beta-quartz silica, (0001) plane strained biaxially by +4.5%; PBEsol; E_strain: 23.82 meV per atom; ⟨σ∥⟩ (tension positive): 6.335 GPa